Calculated properties

HSE run on ScNiCu(110) [I4mm, No. 107], t_film = 6.8 Å finished: calculated band-gap energy = 0.0 eV
GGA-PBEsol run on LiC2HO2(010) [P-1, No. 2], t_film = 14.1 Å finished: calculated band-gap energy = 3.0 eV
r2SCAN+rVV10 run on ScZr5Ru4 [P4/mmm, No. 123] finished: calculated band-gap energy = 0.0 eV
HSE run on RuCo2Ni2(100) [C2/m, No. 12], t_film = 7.2 Å finished: calculated band-gap energy = 0.0 eV
LDA run on K2PbGe2Se4 [C2/m, No. 12] finished: calculated band-gap energy = 0.7 eV
LDA run on Hf2ZnC, film with its surfaces parallel to the (10-10) planes, ≈8-Å-thick layer with the outermost Zn substituted by Sn, indices in the ordered crystal's lattice basis finished: calculated band-gap energy = 0.0 eV
HSEsol run on InAlBP3(010) [Imm2, No. 44], t_film = 3.7 Å finished: calculated band-gap energy = 1.7 eV
HSE12s run on ZrPd5In4 [P4/mmm] finished: calculated band-gap energy = 0.0 eV
MS-PBEl run on WC-type ZrSe(11-20), t_film = 21.2 Å (remark: doubtful: the gap is so narrow that the bands may be crossed or inverted) finished: calculated band-gap energy = 0.0 eV
HSE run on Sr4MgZnAs4 [Cm, No. 8] finished: calculated band-gap energy = 1.5 eV
HSE run on RbTlS(110) [C2/m, No. 12], t_film = 12.6 Å finished: calculated band-gap energy = 2.0 eV
HSE run on WIr, film with its surfaces parallel to the (110) planes, ca. 8 Å thick finished: calculated band-gap energy = 0.0 eV
SOGGA run on FePd5(010) [Cmmm, No. 65], t_film = 22.9 Å finished: calculated band-gap energy = 0.0 eV
PBE0 run on Rb4ZnCdPbSn [Cm, No. 8] finished: calculated band-gap energy = 1.2 eV
HSEsol run on Cr4SnS8(001) [F-43m, No. 216], t_film = 5.0 Å finished: calculated band-gap energy = 1.1 eV
HSEsol run on IrRhZnSi [F-43m, No. 216] finished: calculated band-gap energy = 0.0 eV
LDA run on SnGe2(110) [Cmcm, No. 63], 8.2-Å-thick slab passivated with hydrogen finished: calculated band-gap energy = 0.9 eV
GGA-PBEsol run on Mn3Ir3Co3PbSi2 [Imm2, No. 44] finished: calculated band-gap energy = 0.0 eV
HISS run on IrCoPtAl [P4mm, No. 99] finished: calculated band-gap energy = 0.0 eV
HSEsol run on Zr6CO2, film with its surfaces parallel to the (10-10) planes, ~15 Å thick, indexed on the ordered crystal's axes finished: calculated band-gap energy = 0.0 eV
HSE run on CsLiTlBi(11-20) [R3m, No. 160], t_film = 7.3 Å finished: calculated band-gap energy = 0.8 eV
HSE run on Mg2AgGaS4 [I-42m], (100) surface, 14.2 Å film finished: calculated band-gap energy = 2.5 eV
HSE run on ordered Cd0.5Hg0.5Te(110) [I-42d, No. 122], t_film = 6.9 Å finished: calculated band-gap energy = 1.8 eV
BEEF-vdW run on SrNiH6 [R-3m], (11-20) surface, 9.3 Å film finished: calculated band-gap energy = 2.1 eV